{"formula": "beta-V2O5", "sg": "P21/m", "case": "sheet, 2 layers", "xc": "DFT-r2SCAN", "mean electron effective mass [electron masses]": 0.75}
{"formula": "Ca₆N₂AsP", "sg": "Pmn2₁, no. 31", "xc": "rev-vdW-DF2", "mean electron effective mass [electron masses]": 0.41}
{"formula": "LaBiScAlO₆", "sg": "R3, no. 146", "xc": "DFT-PBEsol", "mean electron effective mass [electron masses]": 0.50}
{"formula": "InAlO₃", "sg": "Cm, no. 8", "xc": "PBE+D3(BJ)", "mean electron effective mass [electron masses]": 0.26}